Calculated properties

Q: What does r2SCAN+rVV10 give for a (11-1)-oriented monoclinic Cd4Sb3As surface (P21, monoclinic)?
A: The specific surface energy is 0.55 J m⁻².

Task: estimate the r2SCAN meta-GGA result for a (001)-oriented monoclinic Ni3CuSi4 surface (Pm, monoclinic) (non-spin-polarized).
Answer: specific surface energy 1.66 J m⁻²